Q: What does LAK on r2SCAN geometries give for an In atom (bonded to 5 O; 3.90 Å from the defect) at interstitial H (charge -1; as H on metal; nearest metals Zn at 1.7 Å, In at 2.0 Å, Zn at 2.5 Å, In at 3.1 Å and In at 3.3 Å) in amorphous In-Zn oxide (In:Zn = 2:1) (remark: such values missed their lab check, which had only other elements; a learned potential made the glass; usually not the lowest form at this charge; includes a lasting rearrangement of the glass)?
A: The ¹¹⁵In NMR quadrupolar coupling parameter C_Q is 188 MHz.

Q: What does rev-vdW-DF2//r2SCAN+rVV10 give for the reaction Zr(OH)4* → Zr(OH)4(g) at the added Zr atom (originally bonded to 6 F) on β-ZrF$_{4}$(100) with one added ZrF$_{4}$ unit (periodic surface cell, 1.54 nm² in area) (remark: not checked against measurements)?
A: The E$_{des}$(etch product) is 2.51 eV.

Task: estimate the r2SCAN result for Ni substituting for Si at the (131) twin boundary in C54 TiSi2 (substituting for Si 1.5 Å from the boundary plane, one solute atom per 0.73 nm², with a the shortest axis and c the longest) (remark: not checked against measurements).
Answer: segregation energy relative to a substitutional site in bulk TiSi$_{2}$ (negative = favorable segregation) -0.72 eV

Q: What does PBEsol give for a single Zn adatom on the Rh(111) surface (remark: the same calculation in r2SCAN+rVV10 missed its lab check on metal adatoms)?
A: The adatom binding energy relative to the free atom (negative = bound) is -2.002 eV.

Q: What does BEEF-vdW on rev-vdW-DF2 geometries give for an ordered monolayer of the phosphonic acid C12H24F3O3P (R-PO(OH)2 → RPO3H* + ½ H2, R = 12,12,12-trifluorododecyl) on pristine Ni(111) (3.21 × 10¹⁴ molecules/cm², 1 per cell) (remark: not checked against measurements; uncertain by about 0.2 μB)?
A: The m$_{spin}$(coated FM slab) − m$_{spin}$(uncoated FM slab) is 0.2 μB per molecule.

Task: estimate the RPBE on rescaled rev-vdW-DF2 geometries result for the Sc_Si antisite 0.4 Å below the Sc-terminated ScSi(010) surface (axes labelled so that c < a < b) (remark: the same calculation in rev-vdW-DF2 missed its lab check on pure metals; run without spin, though it may be magnetic; reference state: run without spin, though it may be magnetic).
Answer: seg. energy (ref. like site at depth 5.4 Å, negative favors this site) -0.56 eV

Task: estimate the optB88-vdW on rev-vdW-DF2 geometries result for an ordered monolayer of the carboxylic acid C11H5F17O2 (R-COOH → RCOO* + H*, R = 1H,1H,2H,2H-perfluorodecyl, H* on a surface anion) on bare tetragonal SrTiO3(001), TiO2-ended (remark: not checked against measurements; a small difference, which magnifies errors).
Answer: reaction energy ΔE$_{r}$ per molecule inserted into the monolayer (from 1.65 to 2.20 molecules/nm², negative if downhill) -2.2 eV and reaction energy ΔE$_{r}$ per molecule inserted into the monolayer (from 2.20 to 3.30 molecules/nm², negative if downhill) -3.5 eV

Q: What does harmonic transition-state theory on optB88-vdW//rev-vdW-DF2 give for the dissociation of adsorbed HCOOH to adsorbed COOH and H on Mo(110) with 2.3 preadsorbed acetylacetonate ligands per nm² (1.75 nm² cell, acac: acetylacetonate) (remark: the same calculation in rev-vdW-DF2 missed its lab check on clean surfaces' barriers; the layer has a lower arrangement that the search missed; the saddle is mainly another motion than the bond's breaking)?
A: The log10(k$_{f}$/s⁻¹) at 200 °C is 11.2, the log10(k$_{f}$/s⁻¹) at 300 °C is 11.5, the log10(k$_{f}$/s⁻¹) at 400 °C is 11.7 and the base-10 logarithm of the per-site reverse rate constant in s⁻¹ at 300 °C and unit coverages is 7.7.

Task: estimate the transition-state theory on HSE06-D3(BJ)//r2SCAN+rVV10 with a CCSD(T) cluster correction result for the reaction O-SiH2(NEt2)* + H2O → O-SiH(NEt2)(OH)* + H2 (co-reactant's ligand exchange; following O-H* + SiH2(NEt2)2 → O-SiH2(NEt2)* + HNEt2; the grafted Si is bonded to one O of the surface) on α-cristobalite SiO2(101) with 4.9 single silanols per nm² (1.63 nm² cell) (remark: r2SCAN+rVV10 missed its lab check on barriers; a higher saddle may lie on the way).
Answer: log10 of the rate constant (s⁻¹) for reaction from the adsorbed state at 300 °C -3.5 and log10 of the rate constant (s⁻¹) for reaction from the adsorbed state at 400 °C -1.3

Q: What does HSE06 give for platinum substituting for gallium in zinc blende GaAs (charge 0, spin 3/2, about Td symmetry, nucleus: Ga with 4 As at 2.45 to 2.46 Å, 8.01 Å from the atom with the most spin, mean of 12 alike) (remark: the ground state is unsure)?
A: The integrated spin magnetization in the atom's Voronoi volume is 0.007 electrons, the atomic s spin population ρ$_{s}$ (PAW sphere) is 0.001 electrons, the p-orbital spin population in the atom's PAW sphere is 0.004 electrons and the d-orbital spin population in the atom's PAW sphere is 0.001 electrons.

Q: What does HSE06 give for N_O with added H near the a-Al$_{2}$O$_{3}$/a-In$_{3}$GaZn$_{2}$O$_{8}$ interface (depth in a-In$_{3}$GaZn$_{2}$O$_{8}$ = 6.9 Å, relative to interface 1) (remark: one site in one model)?
A: The total spin magnetisation in charge state +3 is 1 Bohr magnetons and the Hirshfeld spin moment of the N atom carrying the most spin, charge state +3 is 0.60 Bohr magnetons.

Task: estimate the transition-state theory on ωB97M-V//r2SCAN+rVV10 result for the ligand transfer F* + PCl3 → Cl* + PFCl2, which hands Cl to a top Hf atom (originally bonded to 5 F and 3 O) on F-terminated m-HfO$_{2}$($\bar{1}$11) (18.3 F nm⁻²) (periodic surface cell, 1.31 nm² in area) (remark: r2SCAN+rVV10 missed its lab check on barriers; a lower path may exist; the starting site has a lower form; the surface is metastable, as it has a lower form).
Answer: log10(rate/s⁻¹) per free site, from the gas at 1 Torr and 150 °C -11.9, log10(rate/s⁻¹) per free site, from the gas at 1 Torr and 250 °C -9.5, log10(rate/s⁻¹) per free site, from the gas at 1 Torr and 350 °C -7.9, log10 of the rate constant (s⁻¹) from the adsorbed state at 150 °C -6.4, log10 of the rate constant (s⁻¹) from the adsorbed state at 250 °C -2.9 and log10 of the rate constant (s⁻¹) from the adsorbed state at 350 °C -0.5